First-principles data

free-standing (1̄11) slab of monoclinic (P21/c) Hf₀.₅Zr₀.₅O₂ with 5 cation layers, Hf/Zr alternating plane by plane, ε_xx = ε_yy = -3%, unpassivated; PBEsol on r²SCAN+rVV10 geometries (remark: not checked against measurements); magnitude of the difference between its faces' vacuum levels 0.11 eV